First-principles data

Crystal  Case  Method  Remark  Log10 of the binding constant at 25 °C
conversion of [Cu(H2O)6]²⁺ to dissolved [Cu(C7H3NO4)(H2O)2] in water with uptake of one C7H3NO4²⁻ and loss of 4 H2O  ligand, in any protonation state: dipicolinate  PBE0-D3(BJ)/SMD//B3LYP-D4 with no outer waters  the same calculation in ωB97M-V/SMD missed its lab check; the method's mean absolute error on like measurements is 8.8 log units  27.1